4H-BaMnO3 (P63/mmc) (u: Mn 0) was studied in r2SCAN+U with 0 eV on Mn, where its Gibbs free energy change for converting adsorbed OH to adsorbed O equals 2.10 eV and its ΔG_OH* equals 1.12 eV.